{"compound": "Li2CdGeS4", "space_group": "I-42m, no. 121", "method": "DFT-PBEsol", "remark": "doubtful", "hole mass (harmonic mean over directions) [m_e]": 1.722}
{"compound": "C6H10Se6", "space_group": "C2", "system": "at 6 GPa", "method": "PBEsol+D3", "hole mass (harmonic mean over directions) [m_e]": 2.127}
{"compound": "indium gallium aluminum nitride (InGa4AlN6)", "space_group": "Pmm2, no. 25", "method": "DFT-PBEsol", "hole mass (harmonic mean over directions) [m_e]": 0.417, "median energy of the optical transitions [eV]": 6.926}
{"compound": "SnGe2SiO8", "space_group": "Cmmm", "system": "+0.8% uniaxial strain along [010]", "method": "mBJ", "hole mass (harmonic mean over directions) [m_e]": 1.797}
{"compound": "BaSeI", "space_group": "Immm, no. 71", "method": "DFT-PBEsol", "remark": "doubtful", "hole mass (harmonic mean over directions) [m_e]": 1.867}
{"compound": "CuInC4N4", "space_group": "P-43m", "method": "DFT-HSE06", "remark": "doubtful", "hole mass (harmonic mean over directions) [m_e]": 7.700}
{"compound": "uranium cadmium oxide (UCd2O5)", "space_group": "C2/c, no. 15", "system": "biaxially strained by +3% in the (001) plane", "method": "TASK", "hole mass (harmonic mean over directions) [m_e]": 2.036}
{"compound": "lithium ytterbium oxide (LiYbO2)", "space_group": "I41/amd, no. 141", "method": "DFT-r2SCAN", "remark": "doubtful", "hole mass (harmonic mean over directions) [m_e]": 0.834}
{"compound": "Al2CuAgO4", "space_group": "P-6m2", "method": "DFT-r2SCAN", "remark": "doubtful", "hole mass (harmonic mean over directions) [m_e]": 6.455}
{"compound": "Mg2SnSiN4", "space_group": "I-42m, no. 121", "system": "external pressure of 4.5 GPa", "method": "optB88-vdW", "hole mass (harmonic mean over directions) [m_e]": 1.402}
{"compound": "CH7N7O4", "space_group": "Pc, no. 7", "method": "r2SCAN+D4", "remark": "doubtful", "hole mass (harmonic mean over directions) [m_e]": 4.759}
{"compound": "indium gallium aluminum arsenide (InGa3Al3As7)", "space_group": "R3m, no. 160", "method": "r2SCAN+D4", "hole mass (harmonic mean over directions) [m_e]": 0.249}
{"compound": "Li6PO5I", "space_group": "F-43m", "system": "+3% biaxial strain in the (001) plane, other dimensions held", "method": "DFT-r2SCAN", "remark": "doubtful", "hole mass (harmonic mean over directions) [m_e]": 3.802}
{"compound": "LiH4PCO3", "space_group": "P21/c, no. 14", "system": "uniaxial strain ε = -1.2% along [010]", "method": "rVV10", "remark": "doubtful", "hole mass (harmonic mean over directions) [m_e]": 4.345}
{"compound": "orthorhombic perovskite BiInO3", "space_group": "Pna21, no. 33", "system": "uniaxial strain ε = -1.6% along [010]", "method": "DFT-PBEsol", "hole mass (harmonic mean over directions) [m_e]": 2.203, "energy relative to the unstrained cell [meV/atom]": 1.509, "uniaxial stress, positive in tension [GPa]": -1.990}
{"compound": "bismuth sulfide (BiS2)", "space_group": "C2/m, no. 12", "system": "external pressure of 4 GPa", "method": "DFT-PBEsol", "remark": "doubtful", "hole mass (harmonic mean over directions) [m_e]": 0.304}